DFT results

With HSE06+D3(BJ), we obtain for VSe2 in P63/mmc (on the lattice of VS2) a net spin moment of 0.32 Bohr magnetons per atom.

With HISS, we obtain for Ta2MoVS8 in Pmm2, No. 25 a net spin moment of 0.21 Bohr magnetons per atom.

Calculations on La2NiPdMn2Ge4 in C222 with LDA yield a net spin moment of 0.64 Bohr magnetons per atom.

Calculations on Ca5VO6 in C2/m, No. 12 (ε = +2% along [010], all other strain components zero) with r2SCANh (remark: not the ground state) yield a net spin moment of 0.25 Bohr magnetons per atom.

Calculations on Au2CrInO4 in C2/m, No. 12 with TM (remark: not the ground state) yield a net spin moment of 0.00 Bohr magnetons per atom.

Calculations on TiCo2In in Fm-3m, No. 225 with MS2 yield a net spin moment of 0.26 Bohr magnetons per atom.

Calculations on L21 TiCo2Ge (lattice parameters set to TiCo2Si values) with HSE06 yield a net spin moment of 0.50 Bohr magnetons per atom. In the lab, unstrained TiCo2Ge (L2_1, Fm-3m) shows a saturation moment per atom of 0.485 μB.

Calculations on CsCl-type RhMn with AM05 yield a net spin moment of 2.02 Bohr magnetons per atom.

Calculations on FeIr2Rh2 in Cm with PBEsol (remark: not the ground state) yield a net spin moment of 0.55 Bohr magnetons per atom.

Calculations on Hf2Cu3Ga in R-3m, No. 166 with LDA yield a net spin moment of 0.00 Bohr magnetons per atom.

Calculations on FeMn4 in I4/m, No. 87 (at 12 gigapascals) with r2SCAN yield a net spin moment of 0.00 Bohr magnetons per atom.

With PBEsol, we obtain for TaPd2Ni in P4/mmm, No. 123 a net spin moment of 0.06 Bohr magnetons per atom.

With MN15, we obtain for HFeO2 in P1, No. 1 a net spin moment of 0.00 Bohr magnetons per atom.

Calculations on VAu5 in P2/m, No. 10 with PBEsol yield a net spin moment of 0.00 Bohr magnetons per atom.

With PBEsol+SOC, we obtain for CrCu5 in Cmmm a net spin moment of 0.00 Bohr magnetons per atom.

With PBEsol, we obtain for Cu3Al2NiO6 in C2/m, No. 12 (remark: doubtful: it relaxed to a cell whose proportions differ from the given one's by over 8%) a net spin moment of 0.08 Bohr magnetons per atom.

With BEEF-vdW, we obtain for Ba2HfFeO6 in Fm-3m, No. 225 a net spin moment of 0.40 Bohr magnetons per atom.

Calculations on Sr2FeAuP2 in P-6m2 with WC (remark: not the ground state) yield a net spin moment of 0.42 Bohr magnetons per atom.

With MS1, we obtain for Rb2NiBr5 in I4mm, No. 107 (lattice parameters set to Cs2NiBr5 values) a net spin moment of 0.12 Bohr magnetons per atom.

Calculations on EuLaZn3In in P3m1, No. 156 with PBEsol yield a net spin moment of 1.20 Bohr magnetons per atom.

Calculations on ZrCoPtZn in F-43m, No. 216 with PBEsol+SOC yield a net spin moment of 0.24 Bohr magnetons per atom.

With N12-SX, we obtain for HfTi2Ag3 in P4/mmm, No. 123 (lattice parameters set to HfTi2Zn3 values) a net spin moment of 0.37 Bohr magnetons per atom.

With HSE06, we obtain for NaMoAl2F6 in Fm-3m, No. 225 a net spin moment of 0.30 Bohr magnetons per atom.

With PBEsol, we obtain for Co5Al4Ge in P4/mmm, No. 123 a net spin moment of 0.12 Bohr magnetons per atom.